Within r²SCAN, ScAgBa$_2$O$_4$ [P4/mmm] is found to have a theoretical density of 5.71 g/cc, an energy relative to competing phases of -12 meV atom⁻¹ and a cohesive energy of the solid of 5.49 eV/atom. Within r²SCAN+rVV10, an In$_2$Tl$_4$TeSe$_4$(0 1 0) slab [Cmc2$_1$] is found to have a γ$_{surf}$ of 0.36 J m-2. Within constrained RPA (on r²SCAN's bands without spin), La5CuTi3O15 [P3c1] (bands: r2scan) is found to have a partially screened Coulomb interaction U of the frontier d bands (cRPA) of 1.9 eV, a constrained-RPA Hund's rule coupling in the frontier d manifold of 0.29 eV, a U/W (cRPA, frontier d bands) of 13.20 and an energy cost of moving an electron between two ions divided by the hopping broadening of its orbitals of 12.24. Mo$_2$ZnO$_5$ [P3m1] was studied in r²SCAN+U, where its magnetic moment equals 0.00 μB per atom. CoAl3O6 [Pc] was studied in r²SCAN, where its magnetic moment equals 0.00 μB per atom. Within r²SCAN, Fe$_2$CdS$_4$ [P-3m1] is found to have an average volume per atom of 21.5 A^3/atom. Within r²SCAN+U, Cu$_6$Ca$_5$O$_{12}$ [P2/c] is found to have a maximum local moment m$_{max}$ of 0.66 Bohr magnetons, a magnetization of 0.00 T and a ferromagnetic stabilization energy relative to the lowest competing magnetic order of -3 meV per magnetic atom. Within HSE06, TiGaSc$_2$O$_6$ [Pna2$_1$] is found to have a ΔH$_f$ of -3.13 eV/atom. The (001) surface of reidite (ZrSiO4) [I41/a] was studied in r²SCAN, where its ionisation energy equals 7.71 eV. Within r²SCAN+U, VTiZrO$_6$ [P2$_1$/c] (remark: the magnetic order is undecided) is found to have a maximum local moment m$_{max}$ of 0.77 Bohr magnetons, a magnetization of 0.12 T and a ferromagnetic stabilization energy relative to the lowest competing magnetic order of 0.0 meV per magnetic atom. Within r²SCAN, ordered Ge$_{0.5}$Si$_{0.5}$O$_2$ [I-4] is found to have a theoretical density of 2.98 g/cc, an energy relative to competing phases of 50 meV atom⁻¹ and a cohesive energy of the solid of 5.69 eV/atom. Mn$_3$YO$_5$ [P6$_3$/mmc] (transition: Néel) was studied in HSE06 fit to orders, where its Weiss temperature θ from exchange constants fitted to HSE06 spin-configuration energies equals -384 K. Within r²SCAN, a tetragonal molybdenum nickel boride(1 1 0) slab (no spin) is found to have a work function φ of 4.44 eV. Sb$_2$SeBr [R-3m] was studied in r²SCAN+D4, where its theoretical density equals 5.28 g/cc and its energy relative to competing phases equals 50 meV atom⁻¹. Within r²SCAN, VSc$_2$CoN$_4$ [P-1] (remark: the magnetic order is undecided) is found to have a maximum local moment m$_{max}$ of 1.91 Bohr magnetons, a magnetization of 0.00 T, a magnitude of the spin polarisation P at the Fermi energy of 0.00 % and a ferromagnetic stabilization energy relative to the lowest competing magnetic order of -1 meV per magnetic atom. SrMg2Ge [P4/nmm] was studied in r²SCAN, where its theoretical density equals 3.42 g/cc, its energy relative to competing phases equals 11 meV atom⁻¹, its cohesive energy of the solid equals 2.74 eV/atom and its total density of states (TDOS) at E$_F$ equals 0.16 per eV per atom.